DFT results

Rb₃TlIn₄Se₄ (Cm) by DFT-PBEsol => volume 32 Å3/atom